With SevenNet-0 (machine-learned potential), we obtain for MnCo5Ni4 (space group Pmmm) a bulk modulus of 122 GPa. Calculations on ordered InSn0.5Ge0.5Te2 (space group P2/m, #10) with LDA yield a formation energy of -0.22 eV per atom.